YScAu2Ge2(11-20) surface in P3m1, thickness t = 4.4 Å / rMS-RPBEl (remark: doubtful: it includes the strain energy of another functional's geometry) / surface energy σ 1.2 J/m^2
V11Ru in C2/m, vanadium-site hafnium (site 3 of 5), site fraction 1/22 / hybrid DFT (HSE06) / ΔE_sub 1.2 eV
Mo6PtAl in P-4m2, neutral antisite molybdenum on the aluminum sublattice, 32-atom host supercell, chemical potentials taken from the elemental phases / vdW-DF-C09 (remark: doubtful: it includes the strain energy of another functional's geometry) / formation enthalpy 1.1 eV
TaNb2Mo3 in P4/mmm, niobium-site vanadium, site fraction 1/8 / DFT-PBEsol / ΔE_sub 0.2 eV
Fe2CoNi3 in P-3m1 / DFT-PBEsol / shear sound speed (polycrystalline) 3.292 km s⁻¹ / θ_D from elastic constants 498.0 K
Cd2ZnS2Se in Cmc21 / Stillinger-Weber (force field) / V/N 24 Å³/atom
Ti3Au4 in I4/mmm, neutral Au vacancy (10-fold site), 35-atom cell / DFT-PBEsol / electronic density of states near the Fermi level (within about 0.4 eV) 0.680 states/eV per atom / spin polarization around the Fermi energy 6.25 % / total magnetic moment per cell 1.217 μB / highest spin moment of any atom 0.208 μB
full-Heusler MnCo2Sn, tin-site magnesium, site fraction 1/8 / DFT-PBEsol / electronic density of states near the Fermi level (within about 0.4 eV) 0.525 states/eV per atom / spin polarization around the Fermi energy 47.95 % / total magnetic moment per cell 38.31 μB / highest spin moment of any atom 3.103 μB
Sc2GaAl2N5 in R3m, Cd substituting for Al (site 2 of 2), 1 in 8 / r2SCAN+rVV10 / ΔE_sub 6.0 eV
Cs2V5O13 in I4mm, neutral missing oxygen atom (site 4 of 4), 40-atom host supercell, chemical potentials taken from the elemental phases / hybrid DFT (HSE06) (remark: doubtful: it includes the strain energy of another functional's geometry) / formation enthalpy 5.1 eV
CaAuZn3 in I4mm / DFT-PBEsol / lowest optical phonon frequency at Γ (imaginary shown as negative) 69.68 cm⁻¹
MnCo5Ga6 in Immm, (001) surface, 12.0 Å film / DFT-PBEsol / magnetization M 0.2 μ_B/atom